Calculated properties

rev-vdW-DF2 predicts that the band of the rock of SiH3 bonded to Ge (2 modes per cell) at the reacting site after the step SiH4(g) → SiH3* + H* (at two bonded surface atoms (bare Ge and bare Ge)) on Si(110) with adsorbed H covering the rest of the surface (supercell cross-section 1.3 nm²) (remark: not checked against measurements; the product may have lower forms) has an infrared intensity (per cell, field normal to the surface) of 1.0 km/mol.
PBEsol predicts that the band of the antisymmetric C-H stretch of CH3 bonded to N (4 modes per cell) at the reacting site after the step O-H* + O-Hf(NEtMe)3* → (O)2Hf(NEtMe)2* + HNEtMe (earlier: Hf(NEtMe)4 binds at O-H and loses NEtMe as HNEtMe) on amorphous SiO₂ surface carrying 4.1 × 10¹⁴ OH/cm² (supercell cross-section 1.5 nm²) (remark: not checked against measurements; one small patch, and a learned potential made the glass; the product may have lower forms; rough, from few k-points) has an infrared intensity (per cell, summed over both in-plane directions) of 72 km/mol.